Simulation summary

crystal & system & theory & remark & result \\
\hline
HCOO adsorbed on Ru(10-11) & - & optB88-vdW//rev-vdW-DF2 & the same calculation in rev-vdW-DF2 missed its lab check & E$_{f}$ [H$_{2}$O(g)/CH$_{4}$(g)/H$_{2}$(g) reference] 0.37 eV \\
MoO on O/Mo(110) at an O precoverage of 10.7 atoms/nm² & supercell area of 1.12 nm² & RPBE//rev-vdW-DF2 & the same calculation in rev-vdW-DF2 missed its lab check on clean surfaces; the layer rearranges into a higher form than its reference, and a lower one may exist; an adsorbed state may be short-lived; the layer has a lower arrangement that the search missed & formation energy relative to Mo(s), H$_{2}$O(g) and H$_{2}$(g) 1.20 eV; adsorption energy relative to that on the clean surface (positive = destabilized) 1.09 eV \\